At the PBEsol level, the monoclinic Bi2 Ir1 (001) surface (C2/m) (11.4 Å film) shows a WF of 3.96 eV. According to WC, the trigonal C2 Ge1 Si5 (112̄0) surface (P3m1) (8.4 Å film) has a WF of 4.52 eV. According to r2SCAN+rVV10, the orthorhombic O4 Pd1 Ru1 (100) surface (Cmmm) (9.5 Å film) has a WF of 6.59 eV. At the r2SCAN level, the tetragonal In1 La3 Mg2 (110) surface (P4/mmm) (5.5 Å film) shows a WF of 3.36 eV. At the r2SCAN+D3(BJ)-ATM level, the tetragonal Al1 In1 Zr2 (100) surface (I4̄m2) (10.4 Å film) shows a WF of 3.85 eV. According to r2SCAN, the (010) surface of YNbN2 (Pnma) (6.5 Å film) has a WF of 3.33 eV. According to HSE06, the tetragonal Mn1 P1 Rb1 (100) surface (P4/nmm) (13.4 Å film) (remark: doubtful) has a WF of 2.59 eV. At the PBEsol level, the tetragonal Nb1 Pt5 V4 (101) surface (P4/mmm) (10.7 Å film) shows a WF of 4.58 eV.